- Ge1 Si2 Sn1 (space group No. 160): GFN1-xTB (tight binding) cell volume per atom 25.1 Å³ per atom
- C1 Co17 Y2 (space group No. 12): PBE cell volume per atom 12.3 Å³ per atom